Calculated properties

Calculations on CuTaTe5 (space group I-4) with r2SCAN+rVV10 yield a formation energy from the elements of 0.0 eV per atom.

Calculations on In2PSBr (space group P3m1) with r2SCAN+rVV10 yield a calculated density of 4.46 g/cc, an energy relative to the most stable decomposition products of 66 meV/atom and a cohesive energy of 3.28 eV per atom.